Simulation summary

HSE06 on r²SCAN geometries run on amorphous InGaZnO4 (cooled at 270 K/ps), O atom (bonded to 1 In, 1 Ga and 1 Zn at 1.91 to 2.04 Å), defect-free, quenched sample 3 (remark: such values missed their lab check; a learned potential made the glass) finished: quadrupole coupling C_Q of ¹⁷O = 5.81 MHz
r²SCAN+rVV10 run on dicobalt hexacarbonyl tert-butylacetylene adsorbed on α-cristobalite SiO2(101) with 2.4 OSiMe3 and 2.4 OH per nm², undissociated, 0.61 molecules/nm² (remark: one of several forms of this termination) finished: net Bader charge on the adsorbate = -0.02 e, vacuum level shift on adsorption = -0.01 eV